Computed values

MnVO4 (Imma, orthorhombic), start: r²SCAN by spin-polarised G0W0 from r2SCAN (with PBEsol+U's spin-orbit coupling added) -> band gap by G0W0 from r2SCAN with spin-orbit coupling 2.04 eV, splitting of the conduction edge between the spins by G0W0 from r2SCAN with spin-orbit coupling 0.00 eV, margin from the conduction edge up to the lowest empty d level by G0W0 from r2SCAN with spin-orbit coupling 0.00 eV
V2SiO5 (Fddd), start: r²SCAN by spin-polarised G0W0 from r2SCAN (with r2SCAN+U's spin-orbit coupling added) -> band gap by G0W0 from r2SCAN with spin-orbit coupling 2.06 eV, splitting of the conduction edge between the spins by G0W0 from r2SCAN with spin-orbit coupling 0.00 eV, margin from the conduction edge up to the lowest empty d level by G0W0 from r2SCAN with spin-orbit coupling 0.00 eV